Relaxed structures from a DFT study of Ge on As's site at the As core of the 90° Shockley partial in BAs (F-43m)

They can include metastable forms and reference structures, such as a clean host or a free molecule. Learned potentials proposed many of the starting structures, and made any amorphous part.

The defect in the dipole's cell (As287B288Ge), relaxed in r2SCAN:
576
Lattice="16.5858 -16.6472 0.0114 18.557 16.6472 -0.0169 0 0 13.5337" pbc="T T T"
As 17.326 -14.203 0.024
B 19.24 -13.495 0.024
As 13.284 -11.441 0.017
As 19.151 -11.422 0.017
B 15.236 -10.737 0.019
B 21.07 -10.703 0.011
As 9.281 -8.678 0.017
As 15.202 -8.654 0.014
As 21.04 -8.648 0.008
B 17.16 -7.965 0.013
As 17.18 -5.887 0.013
As 22.988 -5.913 0.002
B 24.934 -5.257 0.018
B 7.258 -5.17 0.01
B 13.263 -5.175 0.008
B 19.142 -5.201 0.009
As 24.966 -3.204 0.022
As 7.191 -3.077 0.003
As 13.343 -3.086 0.009
As 19.227 -3.126 0.01
B 3.216 -2.428 0.024
B 15.356 -2.415 0.009
B 21.196 -2.447 -0.001
As 15.575 -0.339 0.022
B 17.559 0.35 0.004
B 0.987 0.355 0.033
As 17.795 2.423 0.008
As 29.996 2.374 0.015
As 6.49 2.488 0.006
As 12.065 2.553 0.023
B 25.823 3.015 0.031
B 19.784 3.116 0.005
B 31.936 3.127 0.012
B 14.002 3.176 0.009
As 25.846 5.132 0.016
As 14.078 5.227 0.008
As 19.891 5.193 0.006
B 27.838 5.845 0.004
B 16.022 5.902 0.005
B 21.874 5.874 0.008
As 10.251 7.977 -0.008
As 16.054 7.963 0.005
As 21.907 7.961 0.006
B 12.193 8.634 0.016
B 17.995 8.659 0.003
B 23.876 8.655 0.01
As 12.184 10.673 0.031
As 17.977 10.732 0.001
As 23.86 10.752 0.003
B 14.105 11.373 -0.004
B 19.915 11.432 0.002
As 19.837 13.51 0.002
B 15.942 14.178 -0.006
B 26.911 -2.582 0.104
As 2.988 -0.337 0.065
B 6.742 0.394 0.078
B 11.605 0.569 0.295
As 27.214 -0.582 0.399
B 9.951 0.563 0.991
As 29.487 -0.555 1.547
As 9.326 2.54 1.527
As 10.305 -3.005 1.59
B 7.364 5.967 1.643
As 14.407 -14.214 1.712
B 16.334 -13.5 1.715
As 16.235 -11.427 1.709
As 22.039 -11.396 1.693
B 12.254 -10.782 1.707
B 18.172 -10.73 1.707
As 12.235 -8.67 1.7
As 18.137 -8.657 1.703
As 23.932 -8.648 1.678
B 8.29 -7.963 1.709
B 14.21 -7.968 1.707
B 20.079 -7.961 1.701
B 25.876 -8.003 1.695
As 25.874 -5.974 1.703
As 14.229 -5.873 1.706
As 20.096 -5.896 1.7
As 8.291 -5.838 1.697
B 16.212 -5.194 1.705
B 22.046 -5.218 1.696
B 10.28 -5.124 1.65
As 22.114 -3.15 1.695
As 4.244 -3.102 1.718
As 16.295 -3.112 1.708
B 29.703 -2.582 1.698
B 24.067 -2.492 1.711
B 6.2 -2.365 1.729
B 12.386 -2.354 1.683
B 18.284 -2.427 1.7
As 18.48 -0.352 1.693
As 24.234 -0.407 1.673
B 20.479 0.338 1.665
B 33.235 0.346 1.687
B 14.695 0.364 1.726
As 14.901 2.44 1.702
As 20.744 2.409 1.69
As 3.639 2.456 1.708
B 28.87 2.979 1.703
B 16.864 3.124 1.701
B 22.781 3.073 1.689
B 5.518 3.195 1.688
B 11.179 3.303 1.684
As 28.826 5.118 1.695
As 16.967 5.197 1.697
As 22.859 5.165 1.696
As 11.204 5.308 1.692
B 24.859 5.834 1.716
B 13.144 5.932 1.698
B 18.929 5.89 1.697
As 13.16 7.969 1.705
As 18.967 7.967 1.696
As 24.877 7.955 1.703
B 15.091 8.655 1.697
B 20.925 8.662 1.696
As 15.073 10.711 1.697
As 20.911 10.747 1.695
B 16.995 11.418 1.693
B 22.865 11.457 1.696
As 16.92 13.487 1.687
B 18.831 14.2 1.692
As 18.618 16.292 1.699
B 27.806 -5.321 1.753
As 27.799 -3.291 1.794
As 12.73 -0.282 1.767
B 3.964 0.376 1.769
As 26.736 2.311 1.772
As 6.031 -0.266 1.867
B 26.194 0.277 1.932
As 9.847 -0.236 3.026
B 8.35 3.276 3.249
B 9.403 -2.299 3.291
As 32.281 -0.382 3.346
B 23.305 0.301 3.341
B 30.243 0.306 3.316
As 8.33 5.299 3.314
As 17.331 -14.203 3.406
B 19.242 -13.49 3.408
As 13.28 -11.448 3.397
As 19.15 -11.423 3.399
B 15.235 -10.743 3.398
B 21.071 -10.72 3.392
As 9.279 -8.682 3.398
As 15.202 -8.659 3.396
As 21.038 -8.663 3.39
B 11.249 -7.953 3.387
B 17.16 -7.969 3.395
B 22.97 -7.981 3.377
As 17.181 -5.891 3.394
As 22.973 -5.941 3.386
As 11.257 -5.833 3.369
B 24.916 -5.317 3.39
B 13.252 -5.159 3.398
B 19.142 -5.202 3.392
B 7.309 -5.11 3.398
As 24.929 -3.297 3.396
As 30.641 -3.209 3.407
As 13.31 -3.062 3.407
As 19.224 -3.129 3.389
As 7.297 -2.972 3.392
B 3.199 -2.433 3.401
B 15.34 -2.408 3.405
B 21.188 -2.446 3.385
As 21.35 -0.37 3.37
As 2.972 -0.339 3.416
As 15.554 -0.333 3.44
B 0.996 0.357 3.393
B 11.789 0.395 3.442
B 17.562 0.351 3.409
As 17.799 2.424 3.392
As 23.715 2.361 3.412
As 29.965 2.382 3.376
As 12.028 2.482 3.372
As 6.468 2.557 3.395
B 13.977 3.14 3.391
B 19.791 3.115 3.385
B 31.925 3.117 3.378
As 25.842 5.127 3.432
As 14.066 5.207 3.388
As 19.895 5.194 3.386
B 27.838 5.838 3.395
B 16.014 5.889 3.388
B 21.88 5.878 3.386
B 10.251 5.967 3.376
As 10.252 7.993 3.387
As 16.049 7.954 3.387
As 21.915 7.971 3.385
B 12.196 8.636 3.4
B 17.991 8.654 3.387
B 23.89 8.675 3.389
As 12.189 10.67 3.42
As 17.973 10.727 3.385
As 23.887 10.786 3.384
B 14.104 11.382 3.396
B 19.91 11.427 3.385
As 19.829 13.503 3.381
B 15.94 14.18 3.378
B 26.827 -2.596 3.505
B 25.815 3.006 3.475
B 6.922 0.561 3.692
As 26.513 -0.592 3.808
B 8.568 0.555 4.401
As 24.225 -0.564 4.93
As 9.19 2.522 4.927
As 10.292 -3.004 5.04
B 33.224 0.345 5.049
B 7.371 5.955 5.031
As 14.391 -14.217 5.091
B 16.325 -13.506 5.096
As 16.23 -11.431 5.093
As 22.037 -11.388 5.092
B 12.279 -10.75 5.089
B 18.168 -10.735 5.091
As 12.251 -8.653 5.079
As 18.132 -8.663 5.088
As 23.936 -8.651 5.065
B 8.288 -7.966 5.091
B 14.219 -7.96 5.086
B 20.073 -7.971 5.083
B 25.874 -7.987 5.087
As 25.874 -5.956 5.096
As 14.237 -5.871 5.084
As 20.087 -5.91 5.083
As 8.29 -5.844 5.086
B 27.81 -5.306 5.122
B 16.218 -5.193 5.085
B 22.031 -5.241 5.077
B 10.274 -5.125 5.066
As 22.083 -3.191 5.078
As 4.224 -3.12 5.086
As 16.306 -3.115 5.086
B 24.024 -2.578 5.074
B 29.662 -2.508 5.086
B 6.16 -2.368 5.083
B 18.293 -2.426 5.083
B 12.338 -2.348 5.12
As 18.494 -0.351 5.09
As 29.48 -0.412 5.053
B 20.473 0.345 5.071
B 3.845 0.372 5.122
B 14.577 0.37 5.145
As 14.886 2.44 5.091
As 20.732 2.417 5.082
As 3.635 2.462 5.09
B 16.859 3.12 5.082
B 22.751 3.096 5.084
B 28.953 3.084 5.095
B 5.522 3.214 5.091
B 11.129 3.176 5.059
As 11.177 5.236 5.063
As 16.965 5.196 5.081
As 22.849 5.18 5.083
As 28.877 5.173 5.083
B 13.123 5.897 5.08
B 18.929 5.886 5.079
B 24.845 5.86 5.098
As 13.148 7.948 5.086
As 18.966 7.963 5.078
As 24.871 7.967 5.085
B 15.087 8.636 5.079
B 20.924 8.656 5.078
As 15.075 10.692 5.078
As 20.906 10.739 5.075
B 16.994 11.416 5.075
B 22.858 11.444 5.075
As 16.924 13.49 5.071
B 18.838 14.2 5.073
As 18.631 16.294 5.063
As 27.797 -3.273 5.16
As 5.797 -0.285 5.173
As 12.498 -0.259 5.241
As 26.985 2.346 5.164
B 27.532 0.3 5.325
As 8.674 -0.265 6.405
B 9.138 -2.329 6.665
As 21.429 -0.377 6.729
As 32.354 -0.376 6.749
B 23.478 0.302 6.706
B 30.412 0.301 6.718
As 23.754 2.372 6.745
B 8.347 3.255 6.66
As 8.321 5.283 6.717
As 17.326 -14.203 6.791
B 19.24 -13.495 6.791
As 13.284 -11.441 6.784
As 19.152 -11.422 6.784
B 15.236 -10.738 6.785
B 21.07 -10.703 6.778
As 9.281 -8.678 6.783
As 15.202 -8.654 6.781
As 21.04 -8.648 6.776
B 11.254 -7.962 6.769
B 17.16 -7.965 6.78
B 22.978 -7.963 6.76
As 11.271 -5.853 6.751
As 17.18 -5.887 6.779
As 22.988 -5.914 6.771
B 24.934 -5.258 6.786
B 7.258 -5.17 6.777
B 13.263 -5.175 6.775
B 19.143 -5.202 6.776
As 24.967 -3.206 6.8
As 30.641 -3.225 6.763
As 7.191 -3.077 6.77
As 13.343 -3.086 6.776
As 19.227 -3.127 6.777
B 3.216 -2.428 6.792
B 15.356 -2.415 6.777
B 21.199 -2.449 6.769
As 2.988 -0.337 6.833
As 15.575 -0.339 6.789
B 0.987 0.355 6.801
B 6.742 0.394 6.845
B 17.558 0.35 6.771
As 17.795 2.423 6.776
As 29.993 2.375 6.785
As 6.49 2.488 6.773
As 12.065 2.553 6.79
B 25.825 3.024 6.799
B 19.784 3.116 6.773
B 31.935 3.127 6.778
B 14.002 3.176 6.776
As 25.846 5.137 6.779
As 14.079 5.227 6.775
As 19.891 5.193 6.773
B 27.838 5.847 6.771
B 10.25 5.945 6.752
B 16.022 5.902 6.772
B 21.874 5.874 6.776
As 10.251 7.977 6.76
As 16.054 7.963 6.773
As 21.907 7.961 6.773
B 12.193 8.634 6.779
B 17.995 8.659 6.77
B 23.876 8.655 6.777
As 12.183 10.672 6.796
As 17.977 10.732 6.768
As 23.86 10.753 6.77
B 14.105 11.372 6.762
B 19.915 11.432 6.769
As 19.837 13.51 6.769
B 15.942 14.178 6.76
B 26.91 -2.582 6.877
B 11.605 0.569 7.062
As 27.204 -0.58 7.18
B 9.951 0.563 7.758
As 29.481 -0.559 8.311
As 9.326 2.54 8.294
As 23.932 -8.648 8.446
B 10.28 -5.124 8.417
As 10.305 -3.005 8.357
B 12.386 -2.354 8.45
B 20.482 0.339 8.437
B 7.363 5.967 8.41
As 14.405 -14.214 8.479
B 16.333 -13.501 8.482
As 16.235 -11.427 8.476
As 22.039 -11.396 8.46
B 12.253 -10.782 8.474
B 18.171 -10.73 8.474
As 12.235 -8.669 8.466
As 18.137 -8.657 8.47
B 8.29 -7.963 8.476
B 14.21 -7.968 8.473
B 20.079 -7.961 8.468
B 25.875 -8.002 8.462
As 25.874 -5.973 8.473
As 14.23 -5.873 8.473
As 20.097 -5.895 8.468
As 8.291 -5.838 8.464
B 27.808 -5.324 8.514
B 16.212 -5.194 8.472
B 22.046 -5.216 8.464
As 4.244 -3.102 8.485
As 16.296 -3.112 8.475
As 22.119 -3.147 8.467
B 29.699 -2.587 8.462
B 24.07 -2.486 8.485
B 6.2 -2.365 8.496
B 18.285 -2.427 8.468
As 18.483 -0.352 8.458
As 24.25 -0.399 8.452
As 12.73 -0.281 8.534
B 33.229 0.346 8.453
B 3.964 0.376 8.536
B 14.695 0.364 8.493
As 26.732 2.317 8.533
As 14.901 2.441 8.469
As 20.746 2.409 8.457
As 3.639 2.456 8.476
B 28.861 2.982 8.47
B 16.864 3.124 8.468
B 22.782 3.073 8.461
B 5.518 3.195 8.455
B 11.179 3.303 8.451
As 28.826 5.12 8.462
As 16.967 5.197 8.465
As 22.859 5.165 8.464
As 11.204 5.308 8.459
B 24.86 5.834 8.483
B 13.143 5.933 8.464
B 18.929 5.89 8.464
As 13.159 7.971 8.471
As 18.967 7.967 8.463
As 24.878 7.954 8.469
B 15.091 8.655 8.464
B 20.925 8.662 8.463
As 15.072 10.712 8.464
As 20.91 10.747 8.462
B 16.994 11.418 8.46
B 22.865 11.457 8.463
As 16.918 13.487 8.454
B 18.83 14.2 8.458
As 18.615 16.292 8.465
As 27.795 -3.299 8.571
As 6.031 -0.266 8.634
B 26.201 0.293 8.706
As 9.847 -0.236 9.793
B 8.35 3.276 10.016
B 22.968 -7.98 10.144
As 11.257 -5.833 10.136
B 9.403 -2.299 10.058
As 21.359 -0.368 10.137
As 32.273 -0.382 10.113
B 23.306 0.294 10.122
B 30.231 0.307 10.087
As 29.959 2.383 10.144
As 12.028 2.482 10.139
B 31.921 3.116 10.145
As 8.33 5.3 10.081
B 10.251 5.968 10.143
As 19.828 13.503 10.148
B 15.937 14.18 10.144
As 17.33 -14.203 10.173
B 19.241 -13.491 10.175
As 13.279 -11.448 10.164
As 19.15 -11.424 10.166
B 15.234 -10.743 10.165
B 21.071 -10.72 10.159
As 9.279 -8.682 10.165
As 15.202 -8.659 10.163
As 21.037 -8.663 10.157
B 11.249 -7.953 10.154
B 17.16 -7.968 10.162
As 17.181 -5.891 10.161
As 22.973 -5.94 10.154
B 24.911 -5.311 10.157
B 13.252 -5.159 10.165
B 19.142 -5.202 10.159
B 7.309 -5.11 10.165
As 24.941 -3.29 10.168
As 30.637 -3.207 10.175
As 13.311 -3.062 10.174
As 19.227 -3.128 10.157
As 7.297 -2.973 10.159
B 3.198 -2.433 10.168
B 15.34 -2.408 10.171
B 21.188 -2.444 10.154
As 2.97 -0.34 10.183
As 15.556 -0.333 10.207
B 0.994 0.357 10.16
B 11.789 0.395 10.209
B 17.565 0.351 10.176
As 17.8 2.424 10.159
As 23.718 2.355 10.18
As 6.468 2.557 10.162
B 25.817 3.004 10.244
B 13.977 3.141 10.158
B 19.792 3.114 10.152
As 25.843 5.124 10.2
As 14.065 5.208 10.155
As 19.896 5.194 10.153
B 27.838 5.838 10.162
B 16.014 5.889 10.155
B 21.881 5.877 10.154
As 10.251 7.994 10.154
As 16.049 7.955 10.154
As 21.915 7.971 10.152
B 12.196 8.637 10.167
B 17.991 8.654 10.154
B 23.891 8.673 10.157
As 12.187 10.67 10.187
As 17.973 10.727 10.151
As 23.887 10.785 10.151
B 14.102 11.383 10.163
B 19.909 11.427 10.151
B 26.834 -2.598 10.264
B 6.922 0.561 10.459
Ge 26.552 -0.585 10.564
B 8.568 0.555 11.167
As 24.281 -0.55 11.701
As 9.19 2.522 11.694
As 12.251 -8.652 11.846
As 23.936 -8.651 11.832
B 20.072 -7.971 11.85
B 22.028 -5.239 11.844
B 10.274 -5.126 11.833
As 22.089 -3.188 11.845
As 10.292 -3.005 11.807
B 24.019 -2.565 11.838
B 6.16 -2.368 11.849
B 18.293 -2.426 11.85
As 29.473 -0.407 11.831
B 20.475 0.344 11.839
B 33.221 0.345 11.816
As 20.733 2.415 11.849
B 16.86 3.12 11.849
B 22.752 3.095 11.849
B 11.129 3.176 11.826
As 11.177 5.236 11.83
As 16.965 5.196 11.847
As 28.878 5.175 11.85
B 13.122 5.899 11.847
B 18.929 5.886 11.845
B 7.371 5.955 11.798
As 18.966 7.963 11.845
B 15.086 8.637 11.846
B 20.924 8.655 11.845
As 15.073 10.693 11.844
As 20.906 10.739 11.842
B 16.993 11.416 11.842
B 22.858 11.444 11.842
As 16.922 13.49 11.838
B 18.837 14.2 11.84
As 18.629 16.293 11.829
As 14.39 -14.218 11.857
B 16.324 -13.507 11.862
As 16.229 -11.432 11.859
As 22.036 -11.388 11.858
B 12.279 -10.747 11.856
B 18.167 -10.735 11.858
As 18.131 -8.663 11.855
B 8.288 -7.967 11.858
B 14.219 -7.959 11.853
B 25.873 -7.986 11.854
As 25.874 -5.954 11.861
As 14.238 -5.871 11.851
As 20.087 -5.91 11.85
As 8.29 -5.844 11.853
B 27.813 -5.308 11.894
B 16.218 -5.193 11.852
As 27.793 -3.277 11.916
As 4.224 -3.12 11.852
As 16.306 -3.115 11.853
B 29.657 -2.505 11.856
B 12.338 -2.348 11.887
As 18.497 -0.351 11.858
As 5.797 -0.285 11.939
B 3.845 0.372 11.889
B 14.578 0.37 11.912
As 26.991 2.342 11.936
As 14.887 2.44 11.858
As 3.635 2.462 11.856
B 28.951 3.089 11.863
B 5.522 3.214 11.858
As 22.849 5.178 11.85
B 24.846 5.857 11.866
As 13.148 7.949 11.854
As 24.872 7.964 11.853
As 12.499 -0.259 12.008
B 27.532 0.314 12.104
As 8.674 -0.266 13.172
B 9.138 -2.329 13.432
B 8.347 3.256 13.427
B 11.254 -7.963 13.536
B 22.977 -7.962 13.527
As 11.271 -5.854 13.518
As 30.64 -3.224 13.528
As 21.431 -0.374 13.501
As 32.358 -0.376 13.519
B 23.469 0.29 13.451
B 30.421 0.302 13.488
As 23.751 2.363 13.51
As 8.321 5.284 13.484
B 10.25 5.946 13.519
